First-principles data

Compound, System, Functional, Remark, Nuclear quadrupole coupling constant C_Q of ¹⁷O [MHz]
low-density a-InGaZnO4 (ρ = 5.24 g/cm³), "O atom (bonded to 2 Ga and 1 Zn; 3.61 Å from the defect) at an O vacancy (charge 0; the missing O was bonded to 1 Ga and 2 Zn; nearest metals Ga at 1.6 Å, Zn at 1.7 Å, Zn at 2.1 Å, Zn at 2.9 Å and Ga at 3.0 Å)", LAK on r2SCAN geometries, such values missed their lab check; a learned potential made the glass; includes a lasting rearrangement of the glass, -3.78